{"formula": "magnesium oxide", "case": "(N_{O}–N_{O}) defect complex, charge +1, spin 1/2, about D2h symmetry, nucleus: Mg with 4 O at 1.95 to 2.20 Å and 2 N at 1.97 Å, 1.97 Å from the atom with the most spin, mean of 2 alike", "xc": "HSE", "remark": "this charge is never the stable one; the isotropic part lacks core polarization", "isotropic HFCC of magnesium-25 [MHz]": 2.12, "axial component b of the ²⁵Mg hyperfine tensor (A_∥ = A_iso + 2b) [MHz]": -0.28}
{"formula": "4H-SiC", "sg": "P63mc", "case": "As on Si's site next to Mg on Si's site, 4H polytype, charge +1, spin 1, on the hexagonal site of Si and the quasi-cubic site of Si, about Cs symmetry, nucleus: Mg with 4 C at 2.07 to 2.13 Å, part of the defect, 2.13 Å from the atom with the most spin", "xc": "r2SCAN on HSE06 geometries", "remark": "the isotropic part lacks core polarization", "isotropic HFCC of magnesium-25 [MHz]": 4.61, "axial component b of the ²⁵Mg hyperfine tensor (A_∥ = A_iso + 2b) [MHz]": 1.60}